DFT results

According to HLE16, Li4CuNBr2 (No. 71) has a calculated largest gap near EF of 2.269 eV and a calculated occupied-unoccupied gap of 2.269 eV. At the HSE06+D3 level, Sr substituting for In (site 2 of 2) in epsilon-InSe (P-6m2) (1 in 16) shows a lattice parameter a of 4.070 Å, a lattice parameter c of 17.24 Å, an average nearest-neighbor distance at the 4-coordinate dopant site of 2.987 Å and a relative change in volume per atom of 2.700 %. At the PBEsol level, a (100)-oriented surface of MgNb2S4 (No. 58) (11.5 Å thick) shows a surface energy γ of 1.66 J m-2. According to r²SCAN+D3(BJ), a sheet of BiSbSeTe2 (No. 166) (3-layer slab) (remark: doubtful) has an ionisation energy of 5.01 eV. According to MACE-MPA-0 (machine-learned potential), YAlCO (No. 186) has a lowest optical-branch frequency at the BZ center (negative for an imaginary mode) of 96.84 cm-1. According to LDA, a neutral Co vacancy (site 1 of 2) in Mn4RhCo3 (I4/mmm) (32-atom cell) has a DOS within ~0.4 eV of EF of 1.031 states/eV per atom, a spin polarization near the Fermi level of 52.28 %, a total spin magnetic moment of the cell of 60.76 μB and a maximum spin magnetic moment on a single atom of 2.743 μB. At the PBEsol level, SrMgPd2 (R-3m) shows an elastic modulus C13 of 23.34 GPa, an elastic modulus C33 of 68.11 GPa, an elastic modulus C44 of 19.21 GPa, a ν_VRH of 0.270, a polycrystalline longitudinal sound velocity of 3.712 km s⁻¹ and a shear sound speed (polycrystalline) of 2.084 km s⁻¹. According to LAK, NbW3MoC5 (No. 156) has a DOS within ~0.4 eV of EF of 0.281 states/eV per atom. According to PBEsol, the (101) surface of Ba5Sr4Mg (P4/mmm) (12.9 Å film) has a surface energy γ of 0.45 J m-2. According to AM05, a (010)-oriented surface of Ti2Cu3Al (No. 65) (12.7 Å thick) has an electron work function of 3.29 eV. At the r2SCAN level, YNi2Ga (R-3m) shows an average volume per atom of 16.5 Å³/atom. At the r2SCAN level, Ti-site Bi (7-fold site) in Ti5Se4 (No. 87) (dopant: Bi, 6.67%) shows a lattice parameter c of 3.539 Å, an average nearest-neighbor distance at the 7-coordinate dopant site of 2.899 Å and a relative change in volume per atom of 4.146 %.